DFT results

When O vacancy in amorphous HfO2 stack with TiN(111) electrodes and 5.2 extra O per nm² (amorphous HfO2 region, 5.5 Å away from the last atomic plane of the electrode at interface 1, bonded to 4×Hf, 8.6×10¹³ cm⁻²) is calculated with DFT-r2SCAN (remark: one site in one model; includes a wider rearrangement of the stack; not checked against measurements), the formation energy at the metal gate Fermi level, chemical potential from O2 molecules is 5.44 eV, the oxygen scavenging energy of this site, with the O ending as an interstitial in the electrode interior (negative = favorable) is 6.53 eV, the scavenging energy for moving this site's O into an existing N vacancy in the electrode (negative = favourable) is 0.55 eV and the interface segregation energy of O from this site, nearer interface (negative if favourable) is -0.31 eV.